Computed values

## YSH (P63/mmc), on the lattice of YSeH
DFT (r2SCAN) results
mean distance to the nearest neighbour: 2.467 Å
mean distance from the S site to its 12 nearest neighbours: 2.961 Å

## Gd2YAg2Al (#107)
DFT (r2SCAN) results
density of states within about 0.4 eV of the Fermi level: 0.683 states/eV per atom
spin polarisation near the Fermi level: 20.45 %
highest zone-centre vibration of the computed cell: 244.7 cm⁻¹
largest spin moment on one atom: 7.330 μB
energy of mixing from Y3Ag2Al and Gd3Ag2Al in the P4/mmm structure: 2.708 meV/atom